Computed values

## rhombohedral TiGa3O6 [R3, no. 146]
PBEsol results
mass per unit volume: 5.855 g/cm^3
mean nearest-neighbour distance: 1.943 angstrom
a-axis lattice constant: 5.055 angstrom
unit-cell parameter c: 13.57 angstrom
average bond length from Ga to its 6 closest atoms: 2.022 angstrom

## monoclinic Li4ZrPbO6 [C2, no. 5]
PBE results
mass per unit volume: 5.439 g/cm^3
mean nearest-neighbour distance: 2.088 angstrom
a-axis lattice constant: 5.500 angstrom
lattice constant b: 9.211 angstrom
unit-cell parameter c: 5.489 angstrom
β (conventional cell): 112.0 degrees

## SrPb2BaHF7 [Amm2]
PBEsol results
mass per unit volume: 6.201 g/cm^3
mean nearest-neighbour distance: 2.460 angstrom
a-axis lattice constant: 4.231 angstrom
lattice constant b: 8.286 angstrom
unit-cell parameter c: 11.82 angstrom
average bond length from Sr to its 8 closest atoms: 2.520 angstrom

## AlBN2 [Amm2]
rVV10 results
mass per unit volume: 2.455 g/cm^3
mean nearest-neighbour distance: 1.557 angstrom
a-axis lattice constant: 6.403 angstrom
lattice constant b: 8.493 angstrom
unit-cell parameter c: 4.911 angstrom
average bond length from B to its 3 closest atoms: 1.497 angstrom

## monoclinic Ta3Zr2NbN3 [Cm, no. 8]
r2SCAN results
mass per unit volume: 11.25 g/cm^3
mean nearest-neighbour distance: 2.175 angstrom
a-axis lattice constant: 5.411 angstrom
lattice constant b: 9.321 angstrom
unit-cell parameter c: 5.034 angstrom
β (conventional cell): 90.39 degrees

## monoclinic In4Ga2As2PSb3 [C2, no. 5]
PBEsol results
mass per unit volume: 5.531 g/cm^3
mean nearest-neighbour distance: 2.542 angstrom
a-axis lattice constant: 18.27 angstrom
lattice constant b: 6.150 angstrom
unit-cell parameter c: 6.120 angstrom
β (conventional cell): 90.52 degrees

## trigonal Ba3SnRu2O9 [P-3m1, no. 164]
PBEsol results
mass per unit volume: 7.354 g/cm^3
mean nearest-neighbour distance: 2.176 angstrom
a-axis lattice constant: 5.715 angstrom
unit-cell parameter c: 7.000 angstrom
average bond length from Sn to its 6 closest atoms: 2.061 angstrom
average bond length from Ru to its 6 closest atoms: 2.001 angstrom

## rhombohedral CdGeHf2Cl12 [R-3m, no. 166]
rev-vdW-DF2 results
mass per unit volume: 2.896 g/cm^3
mean nearest-neighbour distance: 2.486 angstrom
a-axis lattice constant: 12.01 angstrom
unit-cell parameter c: 13.33 angstrom
average bond length from Cd to its 6 closest atoms: 2.673 angstrom
average bond length from Ge to its 6 closest atoms: 2.702 angstrom